Simulation summary

When the aq. reaction producing SiH2F(OH) + SiH3(OH) from HF + SiH2(OH)(OSiH3) (1 molar in pure water, molecules treated as undissociated, explicit solvent omitted) is calculated with r2SCAN-D4/SMD//B3LYP-D4 (remark: checked against only a few measurements; the continuum hydrates HF too weakly), the ΔG_rxn at 25 °C is -30.8 kJ mol⁻¹.

When the aqueous reaction H10N6Si4 (SMILES N1[SiH]2N[SiH]3N[SiH]1N[SiH](N2)N3) + H2O → H12N6OSi4 (SMILES N[SiH]1N[SiH]2N[SiH](O)N[SiH](N1)N2) (1 molar in pure water, molecules treated as undissociated, explicit solvent omitted) is calculated with r2SCAN-D4/SMD//B3LYP-D4 (remark: checked against only a few measurements), the ΔG_rxn at 25 °C is -96.9 kJ mol⁻¹.

When the aqueous reaction SiF(SiH3)3 + H2O → SiF(OH)(SiH3)2 + SiH4 (undissociated molecules at 1 mol/L in pure water, no explicit solvent) is calculated with ωB97M-V/SMD//B3LYP-D4 (remark: checked against only a few measurements), the ΔG_rxn at 25 °C is -101.8 kJ mol⁻¹ and the ΔE_rxn (electronic) is -86.4 kJ mol⁻¹.

When the aq. reaction producing BH2(NH2) + Si(OH)(NH2)3 from Si(NH2)3(NHBH2) + H2O (1 molar in pure water, molecules treated as undissociated, explicit solvent omitted) is calculated with r2SCAN-D4/SMD//B3LYP-D4 (remark: checked against only a few measurements), the ΔG_rxn at 25 °C is -60.0 kJ mol⁻¹.

We ran ωB97M-V/C-PCM//B3LYP-D4 on the aqueous reaction HCl + Ge(OH)(GeH3)3 → H2O + GeCl(GeH3)3 (undissociated molecules at 1 mol/L in pure water, no explicit solvent) (remark: checked against only a few measurements) and found that its ΔG_rxn at 25 °C is -55.2 kJ mol⁻¹.

We ran r2SCAN-D4/SMD//B3LYP-D4 on the aq. reaction producing NH3 + GaCl2(OH)(H2O) from H2O + GaCl2(NH2)(H2O) (1 molar in pure water, molecules treated as undissociated, explicit solvent omitted) (remark: checked against only a few measurements) and found that its ΔG_rxn at 25 °C is 50.2 kJ mol⁻¹.

We ran PBE0-D3(BJ)/SMD//B3LYP-D4 on the aqueous reaction HF + Hf(OH)3(OHf(OH)3) → HfF(OH)3 + Hf(OH)4 (undissociated molecules at 1 mol/L in pure water, no explicit solvent) (remark: checked against only a few measurements; the continuum hydrates HF too weakly) and found that its ΔG_rxn at 25 °C is -47.3 kJ mol⁻¹.

When the aq. reaction producing CH4 + Si(OH)3(ONH2) from Si(OH)3(CH3) + NH2OH (1 molar in pure water, molecules treated as undissociated, explicit solvent omitted) is calculated with r2SCAN-D4/SMD//B3LYP-D4 (remark: checked against only a few measurements), the ΔG_rxn at 25 °C is -89.8 kJ mol⁻¹.

When the aq. reaction producing Si(OH)2(GeH3)2 + SiH4 from H2O + Si(OH)(GeH3)2(SiH3) (1 molar in pure water, molecules treated as undissociated, explicit solvent omitted) is calculated with PBE0-D3(BJ)/SMD//B3LYP-D4 (remark: checked against only a few measurements), the ΔG_rxn at 25 °C is -79.2 kJ mol⁻¹.

When the aqueous reaction H3PO4 + Si(OH)3(OSi(OH)2(OSi(OH)3)) → Si(OH)2(OSi(OH)3)(OP(O)(OH)2) + Si(OH)4 (1 molar in pure water, molecules treated as undissociated, explicit solvent omitted) is calculated with ωB97M-V/SMD//B3LYP-D4 (remark: checked against only a few measurements), the ΔG_rxn at 25 °C is 0.5 kJ mol⁻¹ and the ΔE_rxn (electronic) is 4.5 kJ mol⁻¹.

When the aqueous reaction HF + H4O7Si4 (SMILES O[Si]12O[SiH]3O[SiH](O[SiH](O3)O1)O2) → H5FO7Si4 (SMILES O[SiH]1O[SiH]2O[SiH](O1)O[Si](O)(F)O2) (1 molar in pure water, molecules treated as undissociated, explicit solvent omitted) is calculated with DLPNO-CCSD(T)/CBS//B3LYP-D4 plus ωB97M-V/SMD solvation (remark: checked against only a few measurements; the continuum hydrates HF too weakly), the ΔG_rxn at 25 °C is -81.4 kJ mol⁻¹.

We ran r2SCAN-D4/SMD//B3LYP-D4 on the aq. reaction producing CH3COOH + Si(OH)2(AsH2)(SiH3) from CH3C(O)OOH + SiH(OH)(AsH2)(SiH3) (1 molar in pure water, molecules treated as undissociated, explicit solvent omitted) (remark: checked against only a few measurements) and found that its ΔG_rxn at 25 °C is -426.0 kJ mol⁻¹.

We ran LC-ωPBE-D3(BJ)/SMD//B3LYP-D4 on the aqueous reaction H2O + SiH4 → SiH3(OH) + H2 (undissociated molecules at 1 mol/L in pure water, no explicit solvent) (remark: checked against only a few measurements) and found that its ΔG_rxn at 25 °C is -51.0 kJ mol⁻¹.

We ran PBE0-D3(BJ)/SMD//B3LYP-D4 on the aq. reaction producing Si(OH)2(NH2)(SiH3) + SiH4 from Si(OH)(NH2)(SiH3)2 + H2O (1 molar in pure water, molecules treated as undissociated, explicit solvent omitted) (remark: checked against only a few measurements) and found that its ΔG_rxn at 25 °C is -100.2 kJ mol⁻¹.

We ran ωB97M-V/C-PCM//B3LYP-D4 on the aq. reaction producing SiH2(OH)2 + SiH(OH)3 from H2O + Si(OH)3(SiH2OH) (1 molar in pure water, molecules treated as undissociated, explicit solvent omitted) (remark: checked against only a few measurements) and found that its ΔG_rxn at 25 °C is -138.6 kJ mol⁻¹.

When the aq. reaction producing GeHF(SiH3)2 + SiH4 from HF + GeH(SiH3)3 (1 molar in pure water, molecules treated as undissociated, explicit solvent omitted) is calculated with ωB97M-V/C-PCM//B3LYP-D4 (remark: checked against only a few measurements), the ΔG_rxn at 25 °C is -24.1 kJ mol⁻¹.

When the aq. reaction producing HCl + Ge(OH)2(SiH3)(OSiH3) from HOCl + Ge(OH)2(SiH3)2 (1 molar in pure water, molecules treated as undissociated, explicit solvent omitted) is calculated with ωB97M-V/SMD//B3LYP-D4 (remark: checked against only a few measurements), the ΔG_rxn at 25 °C is -371.7 kJ mol⁻¹ and the ΔE_rxn (electronic) is -377.4 kJ mol⁻¹.

When the aqueous reaction HF + Al(OH)2(OAlF(OH)(H2O))(H2O) → AlF2(OH)(H2O) + Al(OH)3(H2O) (undissociated molecules at 1 mol/L in pure water, no explicit solvent) is calculated with DLPNO-CCSD(T)/CBS//B3LYP-D4 plus ωB97M-V/SMD solvation (remark: checked against only a few measurements; the continuum hydrates HF too weakly), the ΔG_rxn at 25 °C is -21.8 kJ mol⁻¹.

When the aq. reaction producing SiH3(CH3) + SiF(NH2)3 from HF + Si(NH2)3(CH2SiH3) (1 molar in pure water, molecules treated as undissociated, explicit solvent omitted) is calculated with DLPNO-CCSD(T)/CBS//B3LYP-D4 plus ωB97M-V/SMD solvation (remark: checked against only a few measurements; the continuum hydrates HF too weakly), the ΔG_rxn at 25 °C is -145.9 kJ mol⁻¹.

We ran ωB97M-V/SMD//B3LYP-D4 on the reaction HCl + In(OH)2(OIn(OH)2(H2O))(H2O) → InCl(OH)2(H2O) + In(OH)3(H2O) in water (1 molar in pure water, molecules treated as undissociated, explicit solvent omitted) (remark: checked against only a few measurements) and found that its ΔG_rxn at 25 °C is -58.9 kJ mol⁻¹ and its ΔE_rxn (electronic) is -35.7 kJ mol⁻¹.

We ran LC-ωPBE-D3(BJ)/SMD//B3LYP-D4 on the aq. reaction producing NH3 + GaBrCl2(H2O) from HBr + GaCl2(NH2)(H2O) (1 molar in pure water, molecules treated as undissociated, explicit solvent omitted) (remark: checked against only a few measurements) and found that its ΔG_rxn at 25 °C is -7.9 kJ mol⁻¹.

When P(O)(OH)2(OP(O)(OH)2) + H2O → 2 H3PO4 in water (1 molar in pure water, molecules treated as undissociated, explicit solvent omitted) is calculated with ωB97M-V/C-PCM//B3LYP-D4 (remark: checked against only a few measurements), the ΔG_rxn at 25 °C is -25.3 kJ mol⁻¹.

When the aqueous reaction HF + Sn(OH)3(OIn(OH)2(H2O)) → InF(OH)2(H2O) + Sn(OH)4 (undissociated molecules at 1 mol/L in pure water, no explicit solvent) is calculated with DLPNO-CCSD(T)/CBS//B3LYP-D4 plus ωB97M-V/SMD solvation (remark: checked against only a few measurements; the continuum hydrates HF too weakly), the ΔG_rxn at 25 °C is -36.9 kJ mol⁻¹.

We ran ωB97M-V/SMD//B3LYP-D4 on the aq. reaction producing H2O + Ge(OH)2(GeH3)2 from H2O2 + GeH(OH)(GeH3)2 (1 molar in pure water, molecules treated as undissociated, explicit solvent omitted) (remark: checked against only a few measurements) and found that its ΔG_rxn at 25 °C is -376.1 kJ mol⁻¹ and its ΔE_rxn (electronic) is -393.0 kJ mol⁻¹.